Computed values

Formula & Symmetry & Theory & Result & measured \\
\hline
FeIn2Cl8 & C2/m & r2SCAN+U+rVV10 shifted to the HSE06 gap & zero-frequency electronic refractive index 1.77; high-frequency dielectric constant 3.13; n(589 nm) 1.81; Δn (long-wavelength limit) 0.085; birefringence value (Δn) at λ = 589 nm 0.096; Abbe coefficient 27 & - \\
BiI2Cl & C2/m & r2SCAN shifted to the HSE06 gap + spin-orbit coupling & zero-frequency electronic refractive index 2.51; high-frequency dielectric constant 6.31; n(589 nm) 3.06; Δn (long-wavelength limit) 0.344; birefringence value (Δn) at λ = 589 nm 0.784; threshold energy for direct absorption of 1 per micrometer 2.13 eV & - \\
KI$_{2}$ & I4/mmm, no. 139 & r2SCAN+rVV10 shifted to the HSE06 gap & zero-frequency electronic refractive index 2.44; high-frequency dielectric constant 5.94; Δn (long-wavelength limit) 1.645; birefringence value (Δn) at λ = 589 nm 5.886; threshold energy for direct absorption of 1 per micrometer 2.09 eV; calculated absorption onset energy minus bandgap 0.10 eV & - \\
beta-Zn$_{2}$(SeO$_{3}$)Cl$_{2}$ & - & r2SCAN+rVV10 shifted to the HSE06 gap & zero-frequency electronic refractive index 1.78; high-frequency dielectric constant 3.19; n(589 nm) 1.81; Δn (long-wavelength limit) 0.069; birefringence value (Δn) at λ = 589 nm 0.073; Abbe coefficient 39 & Zn2(SeO3)Cl2 (sophiite, Pccn): refractive index = 1.75 (at 589 nm, greatest principal value) \\
C12H8FN2O2V & P-1 & r2SCAN+rVV10 shifted to the HSE06 gap & zero-frequency electronic refractive index 1.99; high-frequency dielectric constant 3.96; n(589 nm) 2.09; Δn (long-wavelength limit) 0.490; birefringence value (Δn) at λ = 589 nm 0.591; Abbe coefficient 12 & - \\
SrSc$_{2}$Se$_{4}$ & P2/m, no. 10 & r2SCAN+rVV10 shifted to the HSE06 gap & zero-frequency electronic refractive index 2.55; high-frequency dielectric constant 6.48; n(589 nm) 2.83; Δn (long-wavelength limit) 0.189; birefringence value (Δn) at λ = 589 nm 0.344; threshold energy for direct absorption of 1 per micrometer 2.63 eV & - \\
CaVF5 & P21/c & r2SCAN+U shifted to the HSE06 gap & zero-frequency electronic refractive index 1.47; high-frequency dielectric constant 2.17; n(589 nm) 1.48; Δn (long-wavelength limit) 0.045; birefringence value (Δn) at λ = 589 nm 0.048; Abbe coefficient 69 & - \\
Tl$_{2}$CuHgI$_{6}$ & C2/m, no. 12 & r2SCAN+rVV10 shifted to the HSE06 gap & zero-frequency electronic refractive index 2.63; high-frequency dielectric constant 6.90; n(589 nm) 2.23; Δn (long-wavelength limit) 0.451; birefringence value (Δn) at λ = 589 nm 0.713; threshold energy for direct absorption of 1 per micrometer 1.23 eV & - \\
Sr$_{4}$V$_{2}$O$_{4}$(Se$_{2}$O$_{5}$)(SeO$_{3}$)$_{4}$ & Fdd2, no. 43 & r2SCAN shifted to the HSE06 gap & zero-frequency electronic refractive index 1.89; high-frequency dielectric constant 3.56; n(589 nm) 1.93; Δn (long-wavelength limit) 0.012; birefringence value (Δn) at λ = 589 nm 0.019; Abbe coefficient 29 & - \\
Na$_{3}$SbSe$_{3}$ & P2$_{1}$3, no. 198 & r2SCAN+rVV10 shifted to the HSE06 gap & zero-frequency electronic refractive index 2.46; high-frequency dielectric constant 6.05; n(589 nm) 2.76; Abbe coefficient 4.3; threshold energy for direct absorption of 1 per micrometer 2.79 eV; calculated absorption onset energy minus bandgap 0.07 eV & - \\
ErInSnCl6 & P312 & r2SCAN+rVV10 shifted to the HSE06 gap & zero-frequency electronic refractive index 1.94; high-frequency dielectric constant 3.78; n(589 nm) 2.02; Δn (long-wavelength limit) 0.051; birefringence value (Δn) at λ = 589 nm 0.055; Abbe coefficient 17 & - \\
MgMnI$_{4}$ & R$\bar{3}$m, no. 166 & r2SCAN+U+rVV10 shifted to the HSE06 gap & zero-frequency electronic refractive index 2.09; high-frequency dielectric constant 4.38; n(589 nm) 2.16; Δn (long-wavelength limit) 0.044; birefringence value (Δn) at λ = 589 nm 0.053; Abbe coefficient 23 & - \\
Al$_{3}$O$_{3}$(PO$_{4}$) & R3m, no. 160 & r2SCAN shifted to the HSE06 gap & zero-frequency electronic refractive index 1.64; high-frequency dielectric constant 2.67; n(589 nm) 1.65; Δn (long-wavelength limit) 0.013; birefringence value (Δn) at λ = 589 nm 0.014; Abbe coefficient 88 & - \\
C$_{11}$H$_{9}$NO$_{2}$Se & P$\bar{1}$, no. 2 & r2SCAN+rVV10 shifted to the HSE06 gap & zero-frequency electronic refractive index 1.81; high-frequency dielectric constant 3.26; n(589 nm) 1.85; Δn (long-wavelength limit) 0.192; birefringence value (Δn) at λ = 589 nm 0.212; Abbe coefficient 26 & - \\
C$_{12}$H$_{24}$N$_{3}$O$_{12}$Tb & R3, no. 146 & r2SCAN+rVV10 shifted to the HSE06 gap & zero-frequency electronic refractive index 1.62; high-frequency dielectric constant 2.61; n(589 nm) 1.63; Δn (long-wavelength limit) 0.041; birefringence value (Δn) at λ = 589 nm 0.041; Abbe coefficient 57 & - \\
NaScCl4 & Pbcn & r2SCAN+rVV10 shifted to the HSE06 gap & zero-frequency electronic refractive index 1.75; high-frequency dielectric constant 3.06; n(589 nm) 1.78; Δn (long-wavelength limit) 0.015; birefringence value (Δn) at λ = 589 nm 0.016; Abbe coefficient 32 & - \\
K$_{2}$MgP$_{2}$S$_{6}$ & P2$_{1}$/c, no. 14 & r2SCAN+rVV10 shifted to the HSE06 gap & zero-frequency electronic refractive index 2.08; high-frequency dielectric constant 4.33; n(589 nm) 2.15; Δn (long-wavelength limit) 0.180; birefringence value (Δn) at λ = 589 nm 0.198; Abbe coefficient 22 & - \\
LaF$_{3}$ & P6$_{3}$cm, no. 185 & r2SCAN shifted to the HSE06 gap & zero-frequency electronic refractive index 1.59; high-frequency dielectric constant 2.51; n(589 nm) 1.59; Δn (long-wavelength limit) 0.002; birefringence value (Δn) at λ = 589 nm 0.002; Abbe coefficient 110 & LaF3 (P-3c1): refractive index = 1.6 (approximate) \\
AgAsOS & P21 & r2SCAN shifted to the HSE06 gap & zero-frequency electronic refractive index 2.31; high-frequency dielectric constant 5.36; n(589 nm) 2.46; Δn (long-wavelength limit) 0.094; birefringence value (Δn) at λ = 589 nm 0.134; Abbe coefficient 10 & - \\
SrHfS$_{3}$ & P2$_{1}$/m, no. 11 & r2SCAN shifted to the HSE06 gap & zero-frequency electronic refractive index 2.45; high-frequency dielectric constant 6.01; n(589 nm) 2.66; Δn (long-wavelength limit) 0.171; birefringence value (Δn) at λ = 589 nm 0.253; threshold energy for direct absorption of 1 per micrometer 2.33 eV & - \\
LiAg$_{2}$GaF$_{6}$ & P2$_{1}$/c, no. 14 & r2SCAN shifted to the HSE06 gap & zero-frequency electronic refractive index 1.60; high-frequency dielectric constant 2.56; n(589 nm) 1.61; Δn (long-wavelength limit) 0.002; birefringence value (Δn) at λ = 589 nm 0.002; Abbe coefficient 64 & - \\
CaCoNpO6 & P-31c & r2SCAN shifted to the HSE06 gap + spin-orbit coupling & zero-frequency electronic refractive index 2.24; high-frequency dielectric constant 5.01; n(589 nm) 2.38; Δn (long-wavelength limit) 0.292; birefringence value (Δn) at λ = 589 nm 0.358; threshold energy for direct absorption of 1 per micrometer 2.52 eV & - \\
Ba$_{2}$Zn$_{2}$P$_{2}$O & C2/m, no. 12 & r2SCAN shifted to the HSE06 gap & zero-frequency electronic refractive index 2.75; high-frequency dielectric constant 7.56; n(589 nm) 3.11; Δn (long-wavelength limit) 0.223; birefringence value (Δn) at λ = 589 nm 0.375; threshold energy for direct absorption of 1 per micrometer 2.17 eV & - \\
monoclinic calcium silver uranium selenide Ca2Ag3USe6 & No. 12 & r2SCAN+rVV10 shifted to the HSE06 gap & zero-frequency electronic refractive index 2.90; high-frequency dielectric constant 8.43; n(589 nm) 3.29; Δn (long-wavelength limit) 0.025; birefringence value (Δn) at λ = 589 nm 0.308; threshold energy for direct absorption of 1 per micrometer 1.62 eV & - \\
Tb$_{2}$SiO$_{4}$Se & Pbcm, no. 57 & r2SCAN shifted to the HSE06 gap & zero-frequency electronic refractive index 2.17; high-frequency dielectric constant 4.70; n(589 nm) 2.24; Δn (long-wavelength limit) 0.035; birefringence value (Δn) at λ = 589 nm 0.038; Abbe coefficient 21 & - \\
CrP$_{3}$O$_{9}$ & P$\bar{6}$c2, no. 188 & r2SCAN+U shifted to the HSE06 gap & zero-frequency electronic refractive index 1.58; high-frequency dielectric constant 2.51; n(589 nm) 1.60; Δn (long-wavelength limit) 0.046; birefringence value (Δn) at λ = 589 nm 0.050; Abbe coefficient 60 & - \\
Cs$_{2}$TlCl$_{3}$ & R$\bar{3}$c, no. 167 & r2SCAN+rVV10 shifted to the HSE06 gap & zero-frequency electronic refractive index 1.75; high-frequency dielectric constant 3.05; n(589 nm) 1.79; Δn (long-wavelength limit) 0.040; birefringence value (Δn) at λ = 589 nm 0.045; Abbe coefficient 27 & - \\
C$_{10}$H$_{14}$MnN$_{8}$O$_{2}$ & P$\bar{1}$, no. 2 & r2SCAN+rVV10 shifted to the HSE06 gap & zero-frequency electronic refractive index 1.66; high-frequency dielectric constant 2.76; n(589 nm) 1.68; Δn (long-wavelength limit) 0.272; birefringence value (Δn) at λ = 589 nm 0.292; Abbe coefficient 43 & - \\
Fr$_{2}$LiAlP$_{2}$ & Ibam, no. 72 & r2SCAN+rVV10 shifted to the HSE06 gap & zero-frequency electronic refractive index 2.60; high-frequency dielectric constant 6.79; n(589 nm) 2.99; Δn (long-wavelength limit) 0.082; birefringence value (Δn) at λ = 589 nm 0.171; threshold energy for direct absorption of 1 per micrometer 2.23 eV & - \\
CaBeF$_{4}$ & I4$_{1}$/amd, no. 141 & r2SCAN shifted to the HSE06 gap & zero-frequency electronic refractive index 1.40; high-frequency dielectric constant 1.97; n(589 nm) 1.41; Δn (long-wavelength limit) 0.015; birefringence value (Δn) at λ = 589 nm 0.015; Abbe coefficient 120 & refractive index = 1.393 (at 589 nm, greatest principal value) \\
Na$_{4}$Dy$_{3}$ScTe$_{8}$ & R$\bar{3}$m, no. 166 & r2SCAN+rVV10 shifted to the HSE06 gap & zero-frequency electronic refractive index 2.67; high-frequency dielectric constant 7.12; n(589 nm) 3.09; Δn (long-wavelength limit) 0.203; birefringence value (Δn) at λ = 589 nm 0.422; threshold energy for direct absorption of 1 per micrometer 2.36 eV & - \\
Cs$_{2}$PuTa$_{3}$O$_{12}$ & R$\bar{3}$m, no. 166 & r2SCAN shifted to the HSE06 gap & zero-frequency electronic refractive index 2.17; high-frequency dielectric constant 4.72; n(589 nm) 2.32; Δn (long-wavelength limit) 0.006; birefringence value (Δn) at λ = 589 nm 0.032; threshold energy for direct absorption of 1 per micrometer 2.62 eV & - \\